| Compound | Symmetry | Case | Theory | Remark | Result |
|---|---|---|---|---|---|
| Hf(MeCp)2Me(OMe) adsorbed on bare W(110) | - | coverage 0.67 per nm², reacted: split into HfC13H17O (on W) and CH3 (on W), 1 Hf-C bond opened | r2SCAN+rVV10 | this method missed its lab check; other products may be lower | adsorption energy of the reacted state relative to the gas-phase molecule (negative if exothermic) -3.08 eV |
| WSi2 | I4/mmm | randomly placed interstitial H atoms, 5.8 per 100 lattice sites | PBEsol | - | crystallographic density Dx 9.81 g/cc; relative volume difference from the pristine crystal with the same number of sites (uncertain by 0.5 percentage points or more) 1.5 % |
| bixbyite In2O3 | Ia-3 | interstitial Cl | r2SCAN with HSE06 band edges | a lower state may be missing; a further charge may be stable | highest stable defect charge state 3 e; lowest charge state that is stable -1 e |
| clean (100) surface of TiN | - | reaction Hacac → acac* + H* (by O-H scission, with the H going to the surface's N; Hacac = acetylacetone (enol)), 10 Pa gas pressure, 1.16 nm² cell | transition-state theory on rev-vdW-DF2//r2SCAN+rVV10 | this method missed its lab check on sticking probabilities; a structure isn't fully relaxed; the product can fall back, so it assumes a further step that takes 1 s | log10 of the net rate per site in s⁻¹ at 150 °C, ignoring competing reactions -4.0; log10 of the net rate per site in s⁻¹ at 250 °C, ignoring competing reactions -3.2; log10 of the net rate per site in s⁻¹ at 350 °C, ignoring competing reactions -4.6; log10 of the net rate per site in s⁻¹ at 450 °C, ignoring competing reactions -5.9 |
| Sb on Ta's site in amorphous Ta2N | - | mean over sites | r2SCAN | not checked against measurements; a learned potential made the glass | substitution energy relative to bulk Sb and bulk Ta 2.37 eV |
| AlN(0001) with three NH2 and one NH3 per four surface Al atoms | - | butanethiol adsorbed, slab cell with a surface area of 1.00 nm² | HSE06-D3(BJ)//r2SCAN+rVV10 | not checked against measurements; the polar slab has an unscreened field | energy change on adsorption of the intact molecule (negative if bound) -0.57 eV |
| dried amorphous SiO2 surface with strained, exposed Si and a free OH density of 1.4 nm⁻² | - | C atom (bonded to 2 H and 2 C; C-C 1.53 Å; one of 2 alike) of intact adsorbed HexSH, adsorbed at an areal density of 0.69/nm² | r2SCAN+rVV10 | one small patch, and a learned potential made the glass; the surface is metastable, as it has a lower form | length of the shortest carbon–hydrogen bond 1.09 angstrom; maximum C–H bond length 1.10 angstrom; z − z(top heavy atom of the adsorbate-free surface) 0.6 angstrom |
| amorphous Si3N4, surface groups: 4.3 NH2/nm² + 4.3 NH/nm² | - | reaction N-H* + ZrCl4 → N-ZrCl3* + HCl, 10 Pa gas pressure, 1.16 nm² cell | transition-state theory on r2SCAN+rVV10 | this method missed its lab check on sticking probabilities; an unconfirmed saddle; its edge-sharing tetrahedra may be unusually reactive; one patch of a glass that a learned potential made; the slab has a lower form; with estimated vibrations | Arrhenius activation energy of the reaction from the adsorbed state at 250 °C 1.13 eV; log10(A / s⁻¹) for the reaction from the adsorbed state at 250 °C 12.6; log10(k/s⁻¹) from the adsorbed state at 250 °C 1.7; decadic logarithm of the reverse reaction rate constant, k in s⁻¹, at 250 °C 10.7; log10 of the reaction probability at 250 °C 0.0 |
| chromium–manganese neutral-atom pair in isolation | - | lowest electronic state located, positive if the negative end points away from Mn | scalar-relativistic r2SCAN | - | dipole moment at R = 0.2 Å 0.41 D; dipole moment at R = 0.25 Å 0.31 D; dipole moment at R = 0.3 Å 0.12 D; dipole moment at R = 0.35 Å 0.03 D; dipole moment at R = 0.4 Å 0.39 D; dipole moment at R = 0.45 Å 0.29 D |
| L12 Cu3Au | - | - | PBEsol | not checked against measurements | specific Sharvin conductance, (001) plane 0.761 ×10¹⁵ S/m²; specific Sharvin conductance, (110) plane 0.807 ×10¹⁵ S/m²; specific Sharvin conductance, (111) plane 0.807 ×10¹⁵ S/m²; mean ballistic G/A, averaged over all planes 0.790 ×10¹⁵ S/m² |
| InGaZnO4 (amorphous, low density, 5.53 g/cm³) | - | In atom (neighbours O at 2.10, 2.11, 2.11, 2.15 and 2.23 Å; nearest metal Zn at 3.03 Å; 5.03 Å from the defect) at an O vacancy (charge +1; the missing O was bonded to 3 In and 1 Ga; nearest metals In at 1.8 Å, Ga at 2.0 Å, In at 2.5 Å, In at 2.6 Å and Zn at 3.2 Å) | HSE06 on r2SCAN geometries | a learned potential made the glass; this form is never the stable one in HSE06 | s contribution to the local spin moment in the PAW sphere 0.005 electrons; p-projected spin density integrated over the atomic PAW sphere 0.003 electrons; local d spin magnetization in the PAW sphere 0.001 electrons |
| Ru(CH3NC(CH3)NCH2)(Me-amd) adsorbed on Ru(0001) | - | Me-amd: N,N'-dimethylacetamidinate | rev-vdW-DF2 | - | q_ads (Bader) -0.87 e; ΔΦ upon adsorption (1 adsorbate per 1.59 nm²) -1.28 eV; highest harmonic wavenumber of the adsorbate 3034 cm^-1 |
| I-covered Al(111) at a coverage of 7.3 I atoms/nm², starting from the clean surface | - | removal of one surface atom as AlI3(g), A = 0.83 nm² per surface cell | RPBE//r2SCAN+rVV10 | not checked against measurements; a rebuilt layer, which a real surface needn't reach; an upper bound | minimum removal energy over the sites sampled, any ligands coming from the surface 0.21 eV |
| hydrolytic Si–N scission by liquid H2O in a Si(NH2)2(OH)-N(SiH3)2 cluster representing silicon nitride | - | 3 additional explicit water molecules, pure water, associative pathway, not the lowest one found | r2SCAN-D4/SMD//B3LYP-D4 | this method missed its lab check; ωB97M-V's Si-N barriers are far below those from measured etch rates | Gibbs free energy barrier at 25 °C (largest rise from the reactants or any preceding minimum) 72.2 kJ mol⁻¹ |
| gas-phase dissociative electron attachment e⁻ + SiMe2(NH2)2 → SiMe(NH2)2⁻ + CH3 | - | - | B2GP-PLYP-D3(BJ)//ωB97X-D3(BJ) | not checked against measurements | thermodynamic threshold energy at 0 K 3.20 eV |
| cubic RhSi | P213, no. 198 | free-standing wire, 1.07 nm across and running along [110],, wire stoichiometry Rh23Si23, 46 atoms in the 1D unit cell | RPBE on rescaled r2SCAN geometries | not checked against measurements | energy per atom relative to the bulk crystal at 0 K 0.480 eV atom⁻¹; excess energy normalized by the nominal surface area at 0 K 1.56 J/m2 |